Calculated properties

Compound; Space group; System; Functional; E_strain [meV/atom]; Mean in-plane stress σ_∥ (positive = tensile) [GPa]
Li2PtH6; Fm-3m; (001)-plane biaxial strain: +2.4%; CHGNet 0.3.0 (machine-learned potential); 0.483; 0.434